First-principles data

| formula | system | method | remark | result |
|---|---|---|---|---|
| unsupported 8-cation-layer (011) slab cleaved from ferroelectric o-Hf0.5Zr0.5O2 (Pca21) | c-axis polarization, alternating hafnium and zirconium planes, HF uptake of 3 per 37 Å² per side | r2SCAN+rVV10 | not checked against measurements; includes the effect of the field from its faces' net charge | excess energy per surface area (mean of both faces, relative to the crystal and free HF at 0 K) -0.678 J/m²; energy relative to the bulk monoclinic (P21/c) phase and free HF at 0 K -159.5 meV per cation |
| a free-standing (101) film of 8 cation layers cut from polar orthorhombic (Pca21) HfO2 | polar axis c, at +3% biaxial strain, bare | HSE06 on r2SCAN+rVV10 geometries | not checked against measurements; includes the effect of the field from its faces' net charge; it may have no barrier to the lower form; only metastable | excess energy per surface area (mean of both faces, relative to the equally strained crystal) 1.705 J/m²; energy relative to the bulk monoclinic (P21/c) phase without strain 647.7 meV per cation |
| a free-standing (001) film of 6 cation layers cut from polar orthorhombic (Pca21) ZrO2 | polar axis c, with 1 × (3 O replaced by 2 N) on each face per 27 Å² cell, faces named by its polarization as cut | PBEsol on r2SCAN+rVV10 geometries | not checked against measurements; the film left that phase as it relaxed, and what it became depends on the search | excess energy per surface area (mean of both faces, relative to the crystal and free NH3 and H2O at 0 K) 4.372 J/m²; energy relative to the bulk monoclinic (P21/c) phase and free NH3 and H2O at 0 K 1266.3 meV per cation; vacuum level at the polarization's positive face minus that at its negative face 0.47 eV |